Calculated properties

ZrSiC2 (P63mc), -0.75% uniaxial strain along [0001]
functional: MACE-MPA-0 (machine-learned potential)
energy difference ΔE with respect to the unstrained lattice: 0.459 meV/atom
uniaxial stress (tension positive): -1.479 GPa

orthorhombic FeIrNi₂ (Pmm2)
functional: DFT-PBE
volume: 12.2 A^3/atom